DFT results

CdZn4Te4S (space group I-4); PET-MAD-S 1.6 (machine-learned potential); bulk modulus: 49 GPa
zinc blende ZnS (space group F-43m), +1% biaxial strain in (111), no Poisson relaxation; LDA; energy relative to the unstrained cell: 2.376 meV/atom; mean in-plane stress, positive in tension: 1.959 GPa